Computed values

Ba2Pt3CuGe4 (C222), Co-for-Pt substitution (CoPt) (4-fold site), on 1 of 9 sublattice sites
functional: HISS
density of states within about 0.4 eV of the Fermi level: 0.362 states/eV per atom

MgMnSn (P4/nmm), Ca-for-Mg substitution (CaMg), on 1 of 8 sublattice sites
functional: GGA-PBEsol
density of states within about 0.4 eV of the Fermi level: 0.622 states/eV per atom
spin polarisation near the Fermi level: -19.70 %
net spin moment of the cell: 17.81 μB
largest spin moment on one atom: 2.445 μB